DFT results

When CoCu2 [P-3m1] (-3% biaxial strain in the (0001) plane) is calculated with mBEEF, the DOS near E_F (about ±0.2 eV) is 0.490 states/eV per atom, the average Fermi velocity is 5.827 10⁵ m/s, the spin polarization near the Fermi level is -44.33 % and the largest local magnetic moment (spin contribution) is 1.803 μ_B.